First-principles data

compound  symmetry  theory  result
Na10CaSn12  I-43m  r²SCAN  average net Bader charge per Na atom 0.81 e; average net Bader charge per Ca atom 1.34 e; average net Bader charge per Sn atom -0.79 e
Pb3NiHo5  P63/mcm, No. 193  r²SCAN  average interband dielectric loss factor ε″ over the 800–2500 nm band 29
SnPd3Mg3  Cmmm, No. 65  r²SCAN  atomic volume 18 Å³/atom
La5Sb4S  I4/m  r2SCAN+rVV10  elastic modulus c11 134 GPa; elastic modulus c12 33.7 GPa; elastic modulus c13 16.6 GPa; elastic modulus c33 149 GPa; elastic modulus c44 22.2 GPa; elastic modulus c66 37.9 GPa
WRb2ClF6  P1, No. 1  r2SCAN+U  depth of the opposite-spin VBM below the overall VBM 0.26 eV; opposite-spin conduction band edge above the CBM 0.47 eV
GaAu5Ca6  Immm, No. 71  r²SCAN  free-carrier plasma energy without interband screening 5.42 eV; minimum unscreened plasma energy over polarizations 4.68 eV; energy of the lowest-lying plasmon 10.88 eV; Q_LSP (−ε′/ε″) at 633 nm 2.3; solar absorptance at zero transmittance 27 %; visible light transmission (VLT) through a 10 nm film 66 %
GaMg2  Cmcm, No. 63  r²SCAN  average net Bader charge per Mg atom 1.36 e; average net Bader charge per Ga atom -2.71 e
Pt2CuSn  I4/mmm  r²SCAN  N_5d(EF) of Pt in states/(eV·Pt atom) 0.20; N_3d(EF) of Cu in states/(eV·Cu atom) 0.095; N_5s(EF) of Sn in states/(eV·Sn atom) 0.067; N_5p(EF) of Sn in states/(eV·Sn atom) 0.27
Bi2CdBa  I4/mmm, No. 139  r2SCAN+rVV10  average atomic basin volume of barium from Bader analysis 28.9 Å³; average atomic basin volume of cadmium from Bader analysis 23.7 Å³; average atomic basin volume of bismuth from Bader analysis 40.5 Å³
AuPtSr  Imma, No. 74  r²SCAN  imaginary part of the interband dielectric function at 0.5 eV 37; imaginary part of the interband dielectric function at 0.75 eV 42; imaginary part of the interband dielectric function at 1 eV 50; imaginary part of the interband dielectric function at 1.25 eV 40; imaginary part of the interband dielectric function at 1.5 eV 30; imaginary part of the interband dielectric function at 2 eV 18
HfIr4Zn2Ga  P4/mmm  r²SCAN  electron occupation of the 5d subshell per hafnium atom 3.1; occupied Hf 5d band centre relative to EF -3.61 eV; electron occupation of the 5d subshell per iridium atom 8.2; occupied Ir 5d band centre relative to EF -2.96 eV; electron occupation of the 3d subshell per zinc atom 10; occupied Zn 3d band centre relative to EF -7.28 eV
AlPdEr  P-62m, No. 189  r²SCAN  imaginary part of the interband dielectric function at 0.5 eV 50; imaginary part of the interband dielectric function at 0.75 eV 39; imaginary part of the interband dielectric function at 1 eV 30; imaginary part of the interband dielectric function at 1.25 eV 27; imaginary part of the interband dielectric function at 1.5 eV 16; imaginary part of the interband dielectric function at 2 eV 14